Q: What does r²SCAN give for Sc3Ag2Sn4 (C2/m)?
A: The ε_2 at 0.5 eV excluding the intraband (Drude) term is 48, the ε_2 at 0.75 eV excluding the intraband (Drude) term is 39, the ε_2 at 1 eV excluding the intraband (Drude) term is 31, the ε_2 at 1.25 eV excluding the intraband (Drude) term is 23, the ε_2 at 1.5 eV excluding the intraband (Drude) term is 27 and the ε_2 at 2 eV excluding the intraband (Drude) term is 24.